Calculated properties

compound; symmetry; case; functional; nearest-neighbor Si-N distance (charge state +4) [Å]; nearest-neighbor Si-N distance (charge state +2) [Å]
Ta3N5; Cmcm; interstitial Si; DFT (r2SCAN); 1.70; 1.80